Computed values

Formula; Symmetry; System; Method; Remark; Result
Ba4La2Cu5TaO14; P4/mbm; (100) surface; DFT-PBEsol; -; work function 4.88 eV
Nb-Ir compound Nb3Ir; P4/mmm, tetragonal; -; DFT-r2SCAN; -; net magnetic moment 0.00 μB/atom
zirconium palladium antimonide (Zr3Pd3Sb4); I-43d, cubic; (110) slab; DFT-r2SCAN; -; adsorption energy of whole CH4 in r2SCAN -0.23 eV
Bi3SeBr7; P3m1; -; DFT-r2SCAN; -; volume 36.2 Å³/atom
Fe5B2As; I4/mcm; -; DFT-r2SCAN; -; "density 7.55 g/cm³; energy above competing phases 52 meV/atom; cohesive energy 4.98 eV/atom; states at Fermi level 0.43 per eV per atom"
(NH4)3Ti4O6F7; C2, monoclinic; (001) slab; band alignment in G0W0 (on r²SCAN's bands); -; "ionisation energy by G0W0 9.23 eV; electron affinity by G0W0 at the most stable face 4.70 eV"
CdZn3O4; R3m; -; r²SCAN+rVV10; -; volume 12.7 Å³/atom
TbZr2Ru3; P4/mmm; (110) surface; DFT-r2SCAN; -; surface energy 2.12 J/m2
barium nickel phosphide (BaNi2P4); Cccm, orthorhombic; (100) slab, no spin; DFT-r2SCAN; -; surface energy 0.69 J/m2
Rh3Sn2B; P6/mmm; -; DFT-PBEsol; -; volume 15.9 Å³/atom
MgV2O4(OH)4; C2; -; r²SCAN+rVV10; -; volume 9.6 Å³/atom
zinc platinum oxide (Zn2PtO4); P4_122, tetragonal; (103) slab; DFT-r2SCAN; may be polar; surface energy 1.66 J/m2
LiCaYMg3N4; P1, triclinic; -; r²SCAN+rVV10; -; volume 12.5 Å³/atom
Ta2Nb2WRe3; Pn-3m; -; DFT-r2SCAN; -; volume 16.4 Å³/atom
Ba-Y-Pt compound BaYPt2; Pmmn, orthorhombic; -; DFT-r2SCAN; -; formation energy -1.06 eV/atom
barium strontium titanium oxide (Ba7SrTi8O24); I4mm, tetragonal; -; r²SCAN+rVV10; -; formation energy -3.49 eV/atom
La-Mg-Ru compound LaMg2Ru; Cmcm, orthorhombic; (112) slab; DFT-r2SCAN; -; work function 3.07 eV
silver; -; -; DFT-r2SCAN; -; net magnetic moment 0.00 μB/atom
osmium boride (Os2B3); P6_3/mmc, hexagonal; -; DFT-r2SCAN; -; "shear modulus 219 GPa; Young's modulus 545 GPa"
Al2CTe; I-42d, tetragonal; -; r²SCAN+rVV10; -; formation energy -0.26 eV/atom
lanthanum ruthenium bismuth antimonide (La32RuBi15Sb16); Pm-3m, cubic; (100) slab; RPBE; -; adsorption energy of N by RPBE -0.79 eV
Hf-Pd-Ag compound HfPd2Ag2; Cmcm, orthorhombic; -; DFT-PBEsol; -; "shear modulus 52 GPa; Young's modulus 141 GPa"
nickel aluminum oxide (Ni8Al2O11); P-3m1, trigonal; -; r²SCAN+U; -; density 5.78 g/cm³
beryllium tungsten nitride (Be4WN4); R3m, rhombohedral; -; DFT-HSE06; -; "calculated least direct gap 2.58 eV; calculated band gap with spin-orbit coupling 2.41 eV"